Computed values

[harmonic transition-state theory on RPBE//rev-vdW-DF2] loss of one Cl atom from adsorbed Al(CH2CHCH2)Cl to the surface, forming Al(CH2CHCH2)* and Cl*, on Al-terminated NiAl(100): log10 of the forward rate coefficient in s⁻¹ at 200 °C = 8.7, log10 of the forward rate coefficient in s⁻¹ at 300 °C = 9.4, log10 of the forward rate coefficient in s⁻¹ at 400 °C = 9.8, log10 of the reverse rate constant in s⁻¹ at 300 °C, per site at unit coverages = 9.8
[harmonic transition-state theory on r2SCAN+rVV10//rev-vdW-DF2] reaction Ru(chd)(CO)3* → Ru(cyclo[CH2CHCHCHCHCH])(CO)3* + H* on Ru(10-15), chd: 1,3-cyclohexadiene (remark: the same calculation in rev-vdW-DF2 missed its lab check on barriers; the barrier may be far too high, as the path may not begin at the reactant's lowest pose; it probably has a faster way to split): log10 of the forward rate coefficient in s⁻¹ at 200 °C = 2.2, log10 of the forward rate coefficient in s⁻¹ at 300 °C = 4.0, log10 of the forward rate coefficient in s⁻¹ at 400 °C = 5.2
[harmonic transition-state theory on r2SCAN+rVV10//rev-vdW-DF2] C2H6_ad → 2 CH3_ad on Rh(100) (remark: the same calculation in rev-vdW-DF2 missed its lab check on barriers): log10 of the forward rate coefficient in s⁻¹ at 200 °C = -4.3, log10 of the forward rate coefficient in s⁻¹ at 300 °C = -1.5, log10 of the forward rate coefficient in s⁻¹ at 400 °C = 0.4, log10 of the reverse rate constant in s⁻¹ at 300 °C, per site at unit coverages = -2.3, log10 of the reactive sticking coefficient at 300 °C = -12.1
[harmonic transition-state theory on rev-vdW-DF2] Br loss from MoBr4* to give MoBr3* and Br* on the Si-terminated (10-11) facet of hexagonal-phase MoSi2 (remark: this method missed its lab check on barriers; the surface itself rearranges; it probably has a faster way to split): log10 of the forward rate coefficient in s⁻¹ at 200 °C = 11.1, log10 of the forward rate coefficient in s⁻¹ at 300 °C = 11.4, log10 of the forward rate coefficient in s⁻¹ at 400 °C = 11.6, log10 of the reverse rate constant in s⁻¹ at 300 °C, per site at unit coverages = 6.7, log10 of the reactive sticking coefficient at 300 °C = 0.0